Calculated properties

β-Si3N4 (space group P63/m), Li on Si's site | r²SCAN | Li–N nearest-neighbour bond length for charge -2: 1.86 Å | Li off-site displacement, q = -2: 0.08 Å | Li–N nearest-neighbour bond length for charge -3: 1.89 Å | Li off-site displacement, q = -3: 0.05 Å